Simulation summary

Formula  Symmetry  Theory  Reflectance at 589 nm [%]  Refractive index at 589 nm  Extinction coefficient at 589 nm  Refractive index at 193 nm  Extinction coefficient at 193 nm
Zr₃Fe₂Cu  P4/mmm  r2SCAN  54.14  3.389  3.208  1.094  2.566
Ti₄P₅  I4/m  rVV10  52.31  3.587  3.007  1.459  2.079